Calculated properties

crystal; symmetry; case; method; remark; result
ZrTiPd₂Cu₂In₂; P4̄m2, tetragonal; point defect Pb(In) (14-fold site), 1 in 8; HSE06 hybrid DFT; -; electronic density of states near the Fermi level (within about 0.4 eV) 0.288 states/eV per atom
Ta₄NiAl; P4/mcc, tetragonal; point defect Ga(Al), 1 in 4; DFT (PBEsol); -; electronic density of states near the Fermi level (within about 0.4 eV) 0.746 states/eV per atom
BaYIn2; P4/mmm; Ca substituting for Ba, 1 in 8; HSE06 hybrid DFT; -; electronic density of states near the Fermi level (within about 0.4 eV) 0.532 states/eV per atom
AuAg2; I4/mmm; Pt substituting for Ag, 1 in 18; HSEsol; doubtful; electronic density of states near the Fermi level (within about 0.4 eV) 0.197 states/eV per atom
HfSTe; -; 2D sheet; DFT (PBEsol); -; electronic density of states near the Fermi level (within about 0.4 eV) 0.196 states/eV per atom
AgP₂F₁₂; -; 2D sheet; r²SCAN+SOC; doubtful: the average over energy may be far from the value at the Fermi level itself, and can even change the other way; electronic density of states near the Fermi level (within about 0.4 eV) 0.193 states/eV per atom
W₂Mo₅; I4/mmm, tetragonal; point defect W(Mo) (q = 0) (next to 8 W), 35-atom cell; vdW-DF; -; electronic density of states near the Fermi level (within about 0.4 eV) 0.609 states/eV per atom
Nb₂FeB₂; P4/mbm, tetragonal; point defect Ru(Fe), 1 in 6; r2SCAN meta-GGA; -; "electronic density of states near the Fermi level (within about 0.4 eV) 0.375 states/eV per atom; spin polarization around the Fermi energy 6.45 %; total spin moment per cell 10.27 μ_B; maximum atom-resolved spin moment 2.287 μ_B"
V₃Te₂; I4/mmm, tetragonal; point defect S(Te), 1 in 10; r2SCAN meta-GGA; -; electronic density of states near the Fermi level (within about 0.4 eV) 0.696 states/eV per atom
NbO-type MoN; -; -; r²SCAN-L; -; electronic density of states near the Fermi level (within about 0.4 eV) 0.374 states/eV per atom
TiNi3Si8; R-3m; Ge substituting for Si (site 1 of 4), 4.17% Ge; HSE06 hybrid DFT; -; electronic density of states near the Fermi level (within about 0.4 eV) 0.309 states/eV per atom
orthorhombic TiNiSi; Pnma; -; OFR2; -; electronic density of states near the Fermi level (within about 0.4 eV) 0.521 states/eV per atom
Ti₃Mo₂Ni; P4/mmm, tetragonal; point defect V(Mo) (q = 0), 24-atom cell; r²SCAN+rVV10; -; electronic density of states near the Fermi level (within about 0.4 eV) 1.028 states/eV per atom
HfPdNiAl; P6₃mc, hexagonal; -; HSE06 hybrid DFT; -; electronic density of states near the Fermi level (within about 0.4 eV) 0.420 states/eV per atom
La₂Pd₅Si₂; P4/mmm, tetragonal; point defect V(Pd) (q = 0) (12-fold site), 36-atom cell; r²SCAN+SOC; -; electronic density of states near the Fermi level (within about 0.4 eV) 0.445 states/eV per atom
Sc₄Ir₇Ge₆; Im3̄m, cubic; point defect Ga(Ge), 1 in 12; MS-B86bl; -; electronic density of states near the Fermi level (within about 0.4 eV) 0.407 states/eV per atom
β′-NbRu; -; -; optB88-vdW; -; electronic density of states near the Fermi level (within about 0.4 eV) 1.161 states/eV per atom
Ti₂TaNbC₃; R3m, rhombohedral; point defect Nbᵢ (q = 0), 28-atom cell; HSE06 hybrid DFT; doubtful: the cell, or its vacuum, may be too small for this result; electronic density of states near the Fermi level (within about 0.4 eV) 0.304 states/eV per atom
Ca₂IrNi₄Sb₃; C222, orthorhombic; point defect Ag(Ni) (site 3 of 3), 1 in 12; r²SCAN+rVV10; -; electronic density of states near the Fermi level (within about 0.4 eV) 0.743 states/eV per atom
Ta₃RuSe₈; Cm, monoclinic; point defect Bi(Se) (site 3 of 4), 1 in 16; HSE06 hybrid DFT; doubtful: the cells may differ in a second way, such as a distortion that only some of them made, so their differences needn't come from the stated change; electronic density of states near the Fermi level (within about 0.4 eV) 0.207 states/eV per atom
Ta2Fe3Sn; P63/mmc; neutral Ta-on-Sn antisite, 36-atom cell; r2SCAN meta-GGA; -; "electronic density of states near the Fermi level (within about 0.4 eV) 0.808 states/eV per atom; spin polarization around the Fermi energy 34.43 %; total spin moment per cell 38.48 μ_B; maximum atom-resolved spin moment 2.425 μ_B"
Ti₂MoAu; P4/mmm, tetragonal; point defect V(Au) (q = 0), 32-atom cell; r2SCAN meta-GGA; -; electronic density of states near the Fermi level (within about 0.4 eV) 0.824 states/eV per atom
MgTi₅Ni₆; C2/m, monoclinic; point defect Hf(Ti) (site 2 of 3), 1 in 10; HSE06 hybrid DFT; -; electronic density of states near the Fermi level (within about 0.4 eV) 0.553 states/eV per atom
alpha-Cu₃V₂O₈; -; -; DFT (PBEsol); -; "electronic density of states near the Fermi level (within about 0.4 eV) 0.319 states/eV per atom; spin polarization around the Fermi energy -37.27 %; maximum atom-resolved spin moment 0.505 μ_B"
HfV₃In₂C₂; P3m1, trigonal; point defect Mo(V) (site 3 of 3), 1 in 12; mBEEF; -; electronic density of states near the Fermi level (within about 0.4 eV) 0.624 states/eV per atom
Ni₂MoGe₃; Pmc2₁, orthorhombic; -; optB88-vdW; -; electronic density of states near the Fermi level (within about 0.4 eV) 0.329 states/eV per atom
ScGe2BiSe5; P3m1; -; LAK; -; electronic density of states near the Fermi level (within about 0.4 eV) 0.198 states/eV per atom
A15 Ta3Au; Pm-3n; Cr substituting for Au, 1 in 8; rMS-RPBEl; -; electronic density of states near the Fermi level (within about 0.4 eV) 0.995 states/eV per atom
ScAuAl; P-62c; -; r2SCAN meta-GGA; -; electronic density of states near the Fermi level (within about 0.4 eV) 0.409 states/eV per atom
AlB2-type MgB₂; -; point defect Mo(Mg), 1 in 8; HSE06 hybrid DFT; -; electronic density of states near the Fermi level (within about 0.4 eV) 0.253 states/eV per atom
LaCu₆Si₂; P4/mmm, tetragonal; point defect Sb(Si), 25% Sb; HSE06 hybrid DFT; -; electronic density of states near the Fermi level (within about 0.4 eV) 0.294 states/eV per atom
Pd₈GaGe₂; Immm, orthorhombic; point defect Cd(Pd) (next to 2 Ga, 2 Ge and 7 Pd), 12.5% Cd; HSE06 hybrid DFT; -; electronic density of states near the Fermi level (within about 0.4 eV) 0.225 states/eV per atom